First-principles data

r²SCAN predicts that monoclinic As3Nb4P (space group C2, No. 5) has a density of 7.593 g/cm³, a mean distance to the nearest neighbour of 2.585 Å, a lattice constant a of 4.848 Å, a lattice constant b of 11.68 Å, a lattice constant c of 4.847 Å and a β of the conventional cell of 90.29 °.
r²SCAN predicts that tetragonal FePd3Zn2 (space group P4/mmm, No. 123) has a density of 10.09 g/cm³, a mean distance to the nearest neighbour of 2.641 Å, a lattice constant a of 2.835 Å, a lattice constant c of 10.36 Å and a mean distance from the Zn site to its 14 nearest neighbours of 2.809 Å.
r²SCAN predicts that orthorhombic AgAl2Cu2Pt3 (space group Fmmm, No. 69) has a density of 12.94 g/cm³, a mean distance to the nearest neighbour of 2.648 Å, a lattice constant a of 7.161 Å, a lattice constant b of 7.803 Å, a lattice constant c of 8.030 Å and a mean distance from Pt to its 12 nearest neighbours of 2.712 Å.
r²SCAN gives orthorhombic As4BIn4P (space group Imm2, No. 44) a density of 5.394 g/cm³, a mean distance to the nearest neighbour of 2.493 Å, a lattice constant a of 4.048 Å, a lattice constant b of 4.069 Å, a lattice constant c of 29.93 Å and a mean distance from the B site to its 4 nearest neighbours of 2.274 Å.
HSE06 gives MgCd5S4Se2 (space group Cm) a density of 4.616 g/cm³, a mean distance to the nearest neighbour of 2.543 Å, a lattice constant a of 15.49 Å, a lattice constant b of 4.202 Å, a lattice constant c of 9.992 Å and a β of the conventional cell of 105.1 °.
r²SCAN predicts that orthorhombic AlPt2Ta (space group Pmm2, No. 25) has a density of 15.91 g/cm³, a mean distance to the nearest neighbour of 2.682 Å, a lattice constant a of 2.763 Å, a lattice constant b of 4.595 Å, a lattice constant c of 4.917 Å and a mean distance from the Al site to its 12 nearest neighbours of 2.813 Å.
r²SCAN gives tetragonal CuHfPd2 (space group P4/mmm, No. 123) a density of 12.29 g/cm³, a mean distance to the nearest neighbour of 2.777 Å, a lattice constant a of 3.988 Å, a lattice constant c of 3.865 Å and a mean distance from the Hf site to its 12 nearest neighbours of 2.791 Å.
r²SCAN predicts that trigonal SeTeZn2 (space group P3m1, No. 156) has a density of 5.463 g/cm³, a mean distance to the nearest neighbour of 2.518 Å, a lattice constant a of 4.163 Å, a lattice constant c of 13.66 Å and a mean distance from the Zn site to its 4 nearest neighbours of 2.555 Å.
r²SCAN gives Au2HgSiS3Se (space group Cm) a density of 6.923 g/cm³, a mean distance to the nearest neighbour of 2.262 Å, a lattice constant a of 8.626 Å, a lattice constant b of 7.682 Å, a lattice constant c of 7.140 Å and a β of the conventional cell of 126.0 °.
r²SCAN gives Ni4N (space group Pm-3m) (-1.6% biaxial strain in the (001) plane) a density of 8.387 g/cm³, a mean distance to the nearest neighbour of 1.977 Å, a shortest distance from Ni to its first shell of neighbours of 1.816 Å, a longest distance from Ni to its first shell of neighbours of 2.605 Å and a strain normal to the (001) plane of 1.168 %.
r²SCAN predicts that rhombohedral CoFe3MnSc (space group R3m, No. 160) has a density of 6.625 g/cm³, a mean distance to the nearest neighbour of 2.556 Å, a lattice constant a of 4.901 Å, a lattice constant c of 11.80 Å, a mean distance from Fe to its 6 nearest neighbours of 2.441 Å and a mean distance from Co to its 6 nearest neighbours of 2.422 Å.
r²SCAN gives orthorhombic Ba2O3Sr (space group Cmcm, No. 63) a density of 5.876 g/cm³, a mean distance to the nearest neighbour of 2.629 Å, a lattice constant a of 11.21 Å, a lattice constant b of 6.398 Å, a lattice constant c of 6.465 Å and a mean distance from Ba to its 6 nearest neighbours of 2.722 Å.
r²SCAN predicts that CuHg2AlTe4 (space group Cm) has a density of 6.667 g/cm³, a mean distance to the nearest neighbour of 2.651 Å, a lattice constant a of 16.52 Å, a lattice constant b of 4.428 Å, a lattice constant c of 7.656 Å and a β of the conventional cell of 116.9 °.
r²SCAN predicts that orthorhombic InO3Sb (space group Pna21, No. 33) has a density of 5.325 g/cm³, a mean distance to the nearest neighbour of 2.014 Å, a lattice constant a of 5.762 Å, a lattice constant b of 10.89 Å and a mean distance from In to its 5 nearest neighbours of 2.122 Å.
r²SCAN predicts that hexagonal Cu6Ti2W (space group P6/mmm, No. 191) has a density of 9.466 g/cm³, a mean distance to the nearest neighbour of 2.456 Å, a lattice constant a of 7.282 Å, a lattice constant c of 2.524 Å and a mean distance from the W site to its 14 nearest neighbours of 2.702 Å.
r²SCAN gives cubic I6K2Te (space group Fm-3m, No. 225) a density of 4.011 g/cm³, a mean distance to the nearest neighbour of 3.209 Å, a lattice constant a of 11.70 Å and a mean distance from the K site to its 12 nearest neighbours of 4.137 Å.
HSE06 gives monoclinic Li2SSe2Si (space group Cc, No. 9) a density of 2.957 g/cm³, a mean distance to the nearest neighbour of 2.257 Å, a lattice constant a of 6.756 Å, a lattice constant b of 12.19 Å, a lattice constant c of 6.530 Å and a β of the conventional cell of 104.3 °.
r²SCAN predicts that SrAgBi (space group I41md) has a density of 7.096 g/cm³, a mean distance to the nearest neighbour of 3.054 Å, a lattice constant a of 4.720 Å, a lattice constant c of 16.99 Å and a mean distance from the Ag site to its 3 nearest neighbours of 2.779 Å.
r²SCAN gives orthorhombic Hf3InSc5 (space group Imm2, No. 44) a density of 6.987 g/cm³, a mean distance to the nearest neighbour of 3.155 Å, a lattice constant a of 4.470 Å, a lattice constant b of 9.580 Å, a lattice constant c of 9.712 Å and a mean distance from Sc to its 12 nearest neighbours of 3.200 Å.
r²SCAN predicts that tetragonal NbSbTi (space group I4/mmm, No. 139) has a density of 7.445 g/cm³, a mean distance to the nearest neighbour of 2.809 Å, a lattice constant a of 4.032 Å, a lattice constant c of 14.41 Å and a mean distance from the Nb site to its 12 nearest neighbours of 2.944 Å.
r²SCAN gives Y3Rh2Ag (space group P4/mmm) a density of 7.557 g/cm³, a mean distance to the nearest neighbour of 2.982 Å, a lattice constant a of 3.417 Å, a lattice constant c of 10.93 Å and a mean distance from the Y site to its first shell of neighbours of 3.143 Å.
r²SCAN gives orthorhombic HfN4Ti3 (space group Pmm2, No. 25) a density of 7.807 g/cm³, a mean distance to the nearest neighbour of 2.140 Å, a lattice constant a of 2.992 Å, a lattice constant b of 5.198 Å, a lattice constant c of 5.172 Å and a mean distance from the Ti site to its 6 nearest neighbours of 2.149 Å.
r2SCAN+D3(BJ) predicts that monoclinic S5Ta2TeW (space group Cm, No. 8) has a density of 7.528 g/cm³, a mean distance to the nearest neighbour of 2.462 Å, a lattice constant a of 12.96 Å, a lattice constant b of 3.328 Å, a lattice constant c of 10.04 Å and a β of the conventional cell of 121.8 °.
r²SCAN gives hexagonal InLa2N (space group P63/mmc, No. 194) a density of 6.551 g/cm³, a mean distance to the nearest neighbour of 2.833 Å, a lattice constant a of 3.734 Å, a lattice constant c of 17.07 Å and a mean distance from the La site to its 3 nearest neighbours of 2.592 Å.